DFT results

PBEsol gives a neutral N vacancy (next to 2 Al and 4 Sc) in Sc3AlN4 (Pm-3m) (32-atom cell) (remark: doubtful) a net spin magnetisation per cell of 0.193 μ_B and a max. atomic spin moment ms of 0.010 μ_B. PBEsol predicts that a (001)-oriented surface of HfNbN2 (hafnium niobium nitride) (#59) (slab thickness = 15.8 Å) has a nearest-neighbor distance averaged over all atoms of 2.189 Å, a distance between the top and bottom atomic planes of the slab of 14.47 Å and a shortest interatomic contact of 2.148 Å. PW91 gives a (10-10)-oriented slab of CuNiTe2 (copper nickel telluride) (about 7 Å thick, with sulfur in place of the outermost tellurium) a workfunction of 5.34 eV. r²SCAN+D3(BJ) predicts that Be2BrCl3 (Cm) has an average volume per atom of 23.0 A^3/atom. PBEsol gives BaSeS (#9) an average volume per atom of 30.4 A^3/atom. PET-OMat-S (machine-learned potential) predicts that ZnHfO3 (zinc hafnium oxide) (#161) has an average volume per atom of 11.9 A^3/atom. optB88-vdW gives a neutral Se vacancy (site 2 of 3) in Mo2SSe3 (#156) (24-atom simulation cell, with respect to the elemental phases) an E_f of 2.85 eV. LDA gives a (11-20)-oriented surface of CoAg intermetallic (#187) (slab thickness = 8.0 Å) a N(E) within ~0.2 eV of EF of 1.091 states/eV per atom, a spin polarization ratio near the Fermi energy of -67.62 % and a max. atomic spin moment ms of 1.739 μ_B. PBEsol gives a neutral O vacancy (next to 3 Mg and 1 Sn) in SnMgO2 (P21/m) (32-atom cell, from the pure elements) an E_f of 5.19 eV. HSEsol gives a 2D sheet of Ge2SSe a calculated largest gap near EF of 1.538 eV and a calculated energy separation between the highest filled and lowest empty states of 1.538 eV. PBE predicts that Ru replacing Co in TiNbCo4 intermetallic (#216) (1 of 16 replaced) (remark: doubtful) has a net spin magnetisation per cell of 6.069 μ_B. HSE06 gives Bi replacing Te in a sheet of Hf3S5Te (1 of 4 replaced) a calculated energy separation between the highest filled and lowest empty states of 0.453 eV, a net spin magnetisation per cell of 1 μ_B and a max. atomic spin moment ms of 0.310 μ_B. r2SCAN predicts that a (111)-oriented surface of antifluorite dilithium oxide (slab thickness = 7.9 Å) has an EA of 0.72 eV. MACE-MPA-0 (machine-learned potential) gives BPS2O2 (#5) an E_f of -1.20 eV per atom. HSE06@PBE predicts that a (11-20)-oriented surface of GaAlAsSb (#160) (slab thickness = 4.2 Å) has a calculated minimum direct band gap of 2.140 eV. PBE gives Cd3Zn3TeS2Se3 (#157) an average volume per atom of 26.3 A^3/atom. PBEsol+D3(BJ) gives a (0001)-oriented surface of LiZn3 intermetallic (#194) (slab thickness = 4.3 Å) a N(E) within ~0.2 eV of EF of 0.391 states/eV per atom. WC gives the neutral C interstitial in yttrium hexaboride (#221) (28-atom host supercell, B-rich regime) (remark: doubtful: it includes the strain energy of another functional's geometry) an E_f of 3.21 eV. r2SCAN gives monoclinic bismuth antimonate (#15) a calculated bandgap energy of 2.94 eV. PBEsol predicts that Cl replacing Se in In2SeS2 (#9) (25% Cl doping) (remark: doubtful: the moment doesn't fit the electron count, so bands are partly filled on this k-mesh) has a calculated largest gap near EF of 1.132 eV and a calculated energy separation between the highest filled and lowest empty states of 0.000 eV. PBE+D3(BJ) predicts that Cl replacing Se in 1T-platinum(IV) selenide (1 of 18 replaced) has a N(E) within ~0.4 eV of EF of 0.305 states/eV per atom. PBE predicts that CdHgAsI (#160) has an a-axis length of 4.591 Å and a unit-cell parameter c of 23.23 Å. PBE+D3 predicts that a 2D sheet of InGaSe2 (indium gallium selenide) (#160) (3 layers thick) (remark: doubtful) has an EA of 4.86 eV. PBEsol gives the (10-10) surface of Zn2SSe (P63mc) (10.1 Å film) a surface formation energy of 0.51 J/m^2.